compound & space group & case & theory & remark & result & measured \\
\hline
monoclinic SrCaAuP & Cm & - & PBEsol & doubtful: it relaxed to a cell whose proportions differ from the given one's by over 8% & Voigt–Reuss–Hill shear modulus 12.97 GPa; Young's modulus (Voigt–Reuss–Hill average) 34.43 GPa; highest Γ-point phonon frequency of the simulation cell 270.0 1/cm; enthalpy of mixing ΔH$_{mix}$ from the R3m end members Sr$_2$AuP and Ca$_2$AuP 10.68 meV per atom; Poisson's ratio from the Hill-averaged bulk and shear moduli 0.327; longitudinal wave velocity of the polycrystalline aggregate 3.093 km s⁻¹ & - \\
orthorhombic Ti$_3$Ni$_2$Si$_3$ & Cmcm & neutral Ti vacancy (VTi) (15-fold site), 48-atom supercell, referenced to the pure elements & r2SCAN+rVV10 & - & formation enthalpy 3.7 eV & - \\
Co$_5$Te$_6$ & - & (10$\bar{1}$1) surface slab, around 11 angstroms thick, outermost tellurium swapped out for selenium & r2SCAN & - & vacuum work function 4.8 eV & - \\
LiNbO3-type zinc metastannate & R3c & Te atom occupying a Sn lattice site (TeSn), sublattice concentration 1/8 & r2SCAN & - & calculated largest energy gap near the Fermi level 1.450 eV; calculated HOMO-LUMO energy gap ΔE$_{HL}$ 1.450 eV & undoped ZnSnO3 (R3c): band gap 3.4 eV \\
Ti5WZn2 & I4/mmm & - & BEEF-vdW & - & mean density of states in a window of roughly ±0.2 eV centred on E$_F$ 1.393 states/eV per atom & - \\
trigonal PbAl$_2$ZrO$_6$ & P$\bar{3}$m1 & - & MACE-MPA-0 (machine-learned potential) & - & formation energy -2.6 eV per atom & - \\
tetragonal HfZr$_4$Ag & P4/mmm & - & r2SCAN & - & a-axis length 3.192 Å; lattice parameter c 12.99 Å; density 8.169 g/cm^3; avg. NN distance r$_{NN}$ 3.103 Å; minimum interatomic distance 3.030 Å & - \\
orthorhombic VSe$_5$ & Cmcm & 2D sheet, 1 layer thick & r2SCAN+SOC & - & calculated band gap E$_g$ 0.0 eV & - \\
orthorhombic ordered Cs$_{0.5}$Na$_{2.5}$As & Immm & - & PBEsol & - & a-axis length 5.002 Å; b-axis length 8.889 Å; lattice parameter c 11.68 Å; density 2.544 g/cm^3; avg. NN distance r$_{NN}$ 3.030 Å; mean Cs–neighbor distance (8 nearest neighbors) 3.907 Å & - \\
monoclinic ordered GaAs$_{0.875}$Sb$_{0.125}$ & Pm & - & r2SCAN+SOC & - & calculated largest energy gap near the Fermi level 0.447 eV; calculated HOMO-LUMO energy gap ΔE$_{HL}$ 0.447 eV & - \\
trigonal Pb$_3$Hf$_2$TiO$_9$ & P3m1 & Nb atom occupying a Hf lattice site (NbHf) (site 1 of 2), sublattice concentration 1/4 & HSE06 & - & calculated largest energy gap near the Fermi level 3.290 eV; calculated HOMO-LUMO energy gap ΔE$_{HL}$ 0.000 eV; net spin magnetisation per cell 1 μB; maximum spin magnetic moment on a single atom 0.434 μB & - \\
orthorhombic Mn$_3$PtNi$_4$ & Cmmm & Zn atom occupying a Pt lattice site (ZnPt), sublattice concentration 1/4 & r2SCAN & - & mean density of states in a window of roughly ±0.4 eV centred on E$_F$ 0.578 states/eV per atom; spin polarization near E$_F$ -28.06 %; net spin magnetisation per cell 55.85 μB; maximum spin magnetic moment on a single atom 3.797 μB & - \\